Calculated properties

tetragonal Sb1 Sc1 V1 in No. 139 was studied in PET-MAD-S 1.6 (machine-learned potential), where its K0 equals 87 GPa.
Within PBEsol, monoclinic Ba1 Pt4 Sr3 Te4 in No. 12 (under uniaxial strain of -0.5% in the [010] direction) is found to have an E_strained − E_unstrained of 0.148 meV/atom and a tension-positive uniaxial stress of -0.374 GPa.